Calculated properties

Formula	Case	Functional	Remark	Result
an antiparallel bilayer of PtS2 in AbC CbA stacking	at +4% biaxial strain, sites lettered from the bottom, anions in capitals	DFT-LDA	not checked against measurements	total energy relative to the AbC AcB stacking 139.58 meV per unit cell; d_int (distance between the layers' facing atomic planes) 3.601 Å
antiparallel bilayer of HfS2 with its upper layer shifted 5/12 of the cell's long diagonal from AbC CbA stacking	at -2% biaxial strain, sites lettered from the bottom, anions in capitals, AbC AcB is at 1/3	r2SCAN+rVV10	not checked against measurements	total energy relative to the AbC AcB stacking 6.32 meV per unit cell; d_int (distance between the layers' facing atomic planes) 3.131 Å; Δφ (electrostatic potential in vacuum, above minus below) 33.7 mV
intermediate structure of antiparallel bilayer PtSe2 halfway between its AbC-AcB and AbC-BaC states	strain: +4% biaxial, stacking order: bottom → top, anions: uppercase	optB86b-vdW	not checked against measurements; sensitive to the choice of valence shells	total energy relative to the AbC AcB stacking 35.23 meV per unit cell; d_int (distance between the layers' facing atomic planes) 2.815 Å
antiparallel bilayer of ZrSe2 with its upper layer shifted 5/12 of the cell's long diagonal from AbC CbA stacking	at +2% biaxial strain, sites lettered from the bottom, anions in capitals, AbC AcB is at 1/3	r2SCAN+rVV10	not checked against measurements	total energy relative to the AbC AcB stacking 7.72 meV per unit cell; d_int (distance between the layers' facing atomic planes) 3.216 Å; Δφ (electrostatic potential in vacuum, above minus below) 33.6 mV